DFT results

r2SCAN+rVV10 gives a gain peak (mostly the symmetric C-H stretch of CH3 bonded to Si) in the infrared difference spectrum (after less before, reacting groups only, field normal to the surface, 20 cm-1 line width) of the step Si-H* + SiMe3(NMe2) → Si-SiMe3* + HNMe2 on Si(111) with each topmost Si atom capped by a single H (1.2 nm² supercell) (remark: the product may have lower forms) a harmonic vibrational wavenumber ν̃ of 3010 cm⁻¹.
rev-vdW-DF2 predicts that the band of the symmetric Si-C stretch of CH3 bonded to Si (mixed with the rock of CH3 bonded to Si; motion of the slab's own bonds; one mode per cell) on amorphous SiO2 with 4.1 Si-CH3 per nm² (1.5 nm² supercell) (remark: such values missed their lab check in r2SCAN+rVV10; one small patch, and a learned potential made the glass; less sure, as it couples to atoms that were held) has a harmonic vibrational wavenumber ν̃ of 673 cm⁻¹.
r2SCAN predicts that C(Si)-Ge(Si) in beta-silicon nitride (#176) (charge -1, C1 symmetry, local vibrational mode: the only one found about its light atoms, mostly of atoms other than the defect's C, in a phonon gap) (remark: its lab check passed, but had no case like this; the defect has a further local mode, which wasn't calculated) has an ω_harm of 816 cm⁻¹, an ω_harm (¹²C → ¹³C at the defect's C) of 815 cm⁻¹ and a harmonic vibrational frequency with one ¹⁴N atom 1.43 Å from the defect's C replaced by ¹⁵N of 808 cm⁻¹.